DFT results

## Cl-terminated Si(111) (one Cl per surface Si atom), recoil ejection of SiCl from the surface, kick 50° from the outward normal at a random open azimuth to the group SiCl as a whole, which has 3 Si-Si bonds to the surface and whose Si lies 2.06 Å below the highest atom, 1.15 nm² cell at 0 K
HSE06 on r²SCAN geometries results
remark: the same calculation in r2SCAN missed its lab check on differences between elements' cohesive energies
energy to remove a neutral SiCl fragment to infinity without any relaxation: 6.22 eV